DFT results

monoclinic Li₃Co₃VO₈ (C2/m) by PBE+U -> volume per atom 9 Å³/atom